Simulation summary

Crystal  Symmetry  System  Theory  Remark  Result
indium sulphide (In2S3)  R-3c, rhombohedral  iodine on the sulfur site, 1 in 18  vdW-DF-C09  -  calculated highest occupied to lowest unoccupied eigenvalue gap 0.000 eV
Tl2BiAsTe4  P2/m  neutral Tl vacancy (site 1 of 2), 32-atom cell  PBEsol  -  calculated highest occupied to lowest unoccupied eigenvalue gap 0.000 eV; calculated largest energy gap near the Fermi level 0.256 eV
Sr5Cu2O8  I4/mmm, tetragonal  neutral interstitial nitrogen atom, 45-atom cell  r2SCAN  -  calculated highest occupied to lowest unoccupied eigenvalue gap 0.080 eV
ordered Ga0.75Al0.25P0.625Sb0.375  R3m, rhombohedral  -  optPBE-vdW  -  calculated highest occupied to lowest unoccupied eigenvalue gap 0.000 eV
Mn6Al17CdSi2  Cm, monoclinic  -  HSE06  -  calculated highest occupied to lowest unoccupied eigenvalue gap 0.000 eV
ordered Sn0.5Ge0.5Se0.5Te0.5  P3m1, trigonal  neutral missing tellurium atom (site 1 of 3), 48-atom cell  HISS  -  calculated highest occupied to lowest unoccupied eigenvalue gap 0.172 eV
BaAgTeF  P4/nmm, tetragonal  cadmium on the silver site, 25% Cd  DD-RSH-CAM  -  calculated highest occupied to lowest unoccupied eigenvalue gap 0.000 eV
cadmium carbodiimide (CdCN2)  R-3m, rhombohedral  iron on the cadmium site, 1 in 13  HSE06+SOC  -  calculated highest occupied to lowest unoccupied eigenvalue gap 3.119 eV; total magnetization of the cell 3.997 μ_B; largest local magnetic moment (spin contribution) 3.634 μ_B; largest magnitude of the atomic orbital moment μ_L 0.004 μ_B
La3CuSiS7  P6_3, hexagonal  arsenic on the sulfur site (site 3 of 3), 1 in 28  HSE06  -  calculated highest occupied to lowest unoccupied eigenvalue gap 1.136 eV; total magnetization of the cell 1 μ_B; largest local magnetic moment (spin contribution) 0.336 μ_B
ordered In0.25Ga0.5Al0.25Sb  Amm2, orthorhombic  -  OFR2  -  calculated highest occupied to lowest unoccupied eigenvalue gap 0.199 eV
BaCrSeO6  C2, monoclinic  -  PBEsol  -  calculated highest occupied to lowest unoccupied eigenvalue gap 0.000 eV
Sr2Zn2As3  C2/m  Ag substituting for Zn (site 1 of 2), 1 in 12  optB88-vdW  -  calculated highest occupied to lowest unoccupied eigenvalue gap 0.000 eV
CuSnBi  F-43m, cubic  aluminum on the tin site, 1 in 8  mBEEF  -  calculated highest occupied to lowest unoccupied eigenvalue gap 0.000 eV
Ba2LaRuO6  P-1  Sr substituting for Ba, 1 in 6  PBEsol  not the ground state  calculated highest occupied to lowest unoccupied eigenvalue gap 0.135 eV
Pd2TlSe3  P-3m1, trigonal  aluminum on the thallium site, 25% Al  SOGGA11  -  calculated highest occupied to lowest unoccupied eigenvalue gap 0.000 eV
In7As2Sb5  P1, triclinic  tin on the indium site (site 1 of 7), 1 in 14  PBEsol  -  calculated highest occupied to lowest unoccupied eigenvalue gap 0.000 eV
ScAsSe  I4/mmm, tetragonal  -  r²SCAN+D3(BJ)  -  calculated highest occupied to lowest unoccupied eigenvalue gap 0.000 eV
Li2CoSnS4  Pc  neutral S vacancy (site 1 of 4), 32-atom cell  LDA  -  calculated highest occupied to lowest unoccupied eigenvalue gap 0.049 eV
Sr2CaWN4  Pmn21  neutral Ca-on-W antisite, 32-atom cell  r²SCAN+rVV10  -  calculated highest occupied to lowest unoccupied eigenvalue gap 0.390 eV
Te6Se17IO6  P1  -  HSE06  -  calculated highest occupied to lowest unoccupied eigenvalue gap 0.683 eV; largest local magnetic moment (spin contribution) 0.305 μ_B
ordered PbHf0.5Ti0.5O3  Cm, monoclinic  neutral missing oxygen atom (site 4 of 4), 30-atom cell  HSE06  -  calculated highest occupied to lowest unoccupied eigenvalue gap 1.636 eV
YBiO3  C2/c  Sn substituting for Bi, 1 in 8  HISS  -  calculated highest occupied to lowest unoccupied eigenvalue gap 2.090 eV; total magnetization of the cell 1 μ_B; largest local magnetic moment (spin contribution) 0.144 μ_B
ZrI2Cl  Amm2, orthorhombic  -  HSE06+D3(BJ)  -  calculated highest occupied to lowest unoccupied eigenvalue gap 0.968 eV
LMP (LiMnPO4)  Cmcm, orthorhombic  iron on the manganese site, 1 in 4  HSE06  not the ground state  calculated highest occupied to lowest unoccupied eigenvalue gap 4.178 eV; total magnetization of the cell 19 μ_B; largest local magnetic moment (spin contribution) 4.606 μ_B
ZnO2  Pa-3  B substituting for Zn, 1 in 8  BLYP  -  calculated highest occupied to lowest unoccupied eigenvalue gap 0.747 eV
ordered Hf0.5Ti0.5S0.5Se1.5  -  neutral antisite titanium on the hafnium sublattice in a sheet, 36-atom cell  PBEsol  -  calculated highest occupied to lowest unoccupied eigenvalue gap 0.000 eV
NaAlPb2O6  R3, rhombohedral  neutral missing lead atom (site 1 of 2), 40-atom cell  DD-r²SCANH  -  calculated highest occupied to lowest unoccupied eigenvalue gap 0.000 eV; total magnetization of the cell 4 μ_B; largest local magnetic moment (spin contribution) 0.678 μ_B
ordered In0.6Al0.4As0.4Sb0.6  R3m, rhombohedral  -  LDA  -  calculated highest occupied to lowest unoccupied eigenvalue gap 0.000 eV
PbCo2F6  P-31m, trigonal  neutral interstitial oxygen atom, 27-atom cell  HSEsol  -  calculated highest occupied to lowest unoccupied eigenvalue gap 0.596 eV; total magnetization of the cell 20 μ_B; largest local magnetic moment (spin contribution) 3.208 μ_B
SrSm2Al2O7  I4/mmm, tetragonal  -  LDA+U  -  calculated highest occupied to lowest unoccupied eigenvalue gap 0.000 eV
PtSiSb  Pbca, orthorhombic  neutral antisite platinum on the antimony sublattice, 24-atom cell  HSE06  -  calculated highest occupied to lowest unoccupied eigenvalue gap 0.000 eV
stannite copper zinc tin selenide  -  germanium on the selenium site, 6.25% Ge  HSE06  -  calculated highest occupied to lowest unoccupied eigenvalue gap 0.000 eV